compound & symmetry & case & functional & remark & net magnetic moment μ [μ_B/atom] \\
\hline
Ga2Mn2Si & - & film, in (0001) orientation,, slab thickness of about 10 Å, indexed in the ordered cell, Ga atoms nearest the surface replaced with Pb & WC & - & 0.6 \\
MnY2Se4 & Fd-3m & - & PBEsol & - & 0.7 \\
AgV4Te8(0 0 1) slab & F-43m & slab thickness = 5.4 Å & PBEsol & - & 0.2 \\
Sn4FeMn(1 0 0) slab & I422 & slab thickness = 6.5 Å & LDA & - & 0.6 \\
PdNi4 & - & (110) film, about 8 Å thick ({210} on the underlying cubic axes), with Fe for the outermost Ni & PBEsol & - & 1.1 \\
Ni3Co(1 0 0) slab & Imm2 & slab thickness = 6.1 Å & LDA & - & 1.0 \\
Hf2FeLiO6 & R3 & - & WC & - & 0.5 \\
rubidium manganese tribromide & P63/mmc & - & HSE06 & not the ground state & 1.0 \\